Q: What does PBEsol give for C1 Mg1 Zr2 (space group R-3m)?
A: The elastic constant C$_{13}$ is 35.07 GPa, the elastic constant C$_{33}$ is 146.8 GPa, the elastic constant C$_{44}$ is 40.74 GPa, the polarization-averaged intraband plasma energy is 2.914 eV, the c-axis unscreened plasma energy is 2.241 eV and the direction-averaged ρλ is 27.27 10⁻¹⁶ Ω m².

Q: What does r²SCAN give for Al1 Na1 Se1 Sn1 Te3 (space group P1)?
A: The static dielectric constant κ is 8.9.

Q: What does SevenNet-l3i5 (machine-learned potential) give for K2 O6 Ta1 Zr1 (space group Fm-3m)?
A: The atomic volume is 14.1 Å3/atom.

Task: estimate the PBEsol result for C1 Mo2 Sn1 (space group P-6m2) (in the unit cell of Mo$_2$GaC).
Answer: resistivity–mean free path product in the basal plane 6.420 10⁻¹⁶ Ω m² and product of resistivity and electron mean free path along the c direction 9.294 10⁻¹⁶ Ω m²